Calculations on the 1st TS for In-O cleavage with HF2⁻(aq) as the etching species and the In(OH)F(H2O)-OIn(OH)2(H2O) cluster standing in for In2O3 (3 further explicit waters, etchant at 1 mol/L, a path on which the metal first binds the new group; at this point: In-F forms) with ωB97M-V/SMD//B3LYP-D4 yield a WBI(In–O_leaving) of 0.38, an intrinsic atomic orbital (IAO) charge on the In center of 1.61 e, a leaving-oxygen IAO charge of -0.90 e and a WBI(In–F, forming) of 0.11.